First-principles data

crystal, case, theory, remark, stable charge across the gap of Si [e]
SiO2/Si(001), "Si dangling bond (backed by three Si, a model of the Pb1 centre) with added NH2 near the interface, d_int = 0.7 Å (in Si, from interface #2)", r²SCAN, one site in one model; shallow levels aren't counted; a lower structure may be missing, 0.00